First-principles data

At the r2SCAN level, a Ga dangling bond (backed by three N) with added SH near the interface of Al2SiO5 on GaN(0001) (depth 0.8 Å in the GaN, Ga-polar (0001) face against Al2SiO5, interface 1) (remark: one site in one model; a metastable level in HSE06; a lower structure may be missing; the passivant also bonds to other atoms; a nearby site is lower; a lower state of another sort isn't counted; includes a wider rearrangement of the stack; its depth differs with its charge; the same calculation in HSE06 missed its lab check) shows an E_t − E_v (+2/+1), GaN of 2.13 eV.

At the r2SCAN level, V_Ga near the interface of SiO2 with the (1-100) face of GaN (distance into GaN from interface 2: 0.6 Å, first coordination shell of 3 N and 1 O) (remark: one site in one model; one charge is only metastable; includes a wider rearrangement of the stack; not converged with the cell's size; the same calculation in HSE06 missed its lab check) shows an E_t − E_v (0/-1), GaN of 2.76 eV and an E_t − E_v (0/-3), GaN of 2.37 eV.

At the HSE06 level, V_Ga near the interface of HfO2 with the (0001) face of GaN (4.2 Å deep in GaN from interface 2, the N-polar (000-1) face of GaN in contact with HfO2, 4-fold N coordinated) (remark: one site in one model; a metastable level; the defect moves or rebonds away from this site; includes a wider rearrangement of the stack; this method missed its lab check) shows an E_t − E_v (+3/+2), GaN of 1.66 eV, a CTL (+3/+2) depth below the GaN CBM of 1.55 eV, an E_t − E_v (+3/+2), a-HfO2 of 2.30 eV, a depth of the (+3/+2) defect level below the conduction band edge of amorphous HfO2 of 3.25 eV and an E_t − E_v (+3/0), GaN of 1.38 eV.

According to TASK, an N vacancy with added 2 H near the interface of Si3N4 on the polar faces of GaN (1.4 Å into the GaN from interface 1, the Ga face, (0001), of GaN against Si3N4) (remark: one site in one model; the passivant doesn't stay bonded at the defect; its depth differs with its charge; the same calculation in HSE06 missed its lab check) has an E_t − E_v (+3/+1), GaN of 1.41 eV.